First-principles data

## bond-breaking step CH₃CH₂I* → CH₃CHI* + hydrogen adatom on iridium (111) with a preadsorbed CO density of 7.8 nm⁻², surface cell area 1.03 nm²
harmonic transition-state theory on RPBE//rev-vdW-DF2 results
remark: the layer rearranges into a higher form than its reference, and a lower one may exist; an adsorbed state may be short-lived; the barrier may be too high, as the path starts above the reactants' lowest state
log10 of the backward rate constant in s⁻¹ (300 °C, per site at unit coverages): 6.3